DFT results

uncovered Ru(0001) compared with a SiOCH surrogate, methylated amorphous SiO₂ carrying 2.8 Si-bound CH₃ and 1.4 OH per nm², initial uptake of bis(ethylcyclopentadienyl)ruthenium after the inhibitor hexafluoroacetylacetone (enol) (100 Pa; a full layer wherever it stays), precursor pressure of 10 Pa; transition-state theory on rev-vdW-DF2//r2SCAN+rVV10 (no better than guessing on published processes) (remark: this method missed its lab check on sticking probabilities; first steps on ideal surfaces, not a film's selectivity; one patch of a glass that a learned potential made; the slab may have a lower form; this approach missed its lab check on selectivity; uptake on Ru(0001) is rough; uptake on SiOCH may be too high); decadic logarithm of the uptake rate ratio r(Ru(0001))/r(SiOCH) at 250 °C: 10.3; decadic logarithm of the uptake rate ratio r(Ru(0001))/r(SiOCH) at 350 °C: 7.9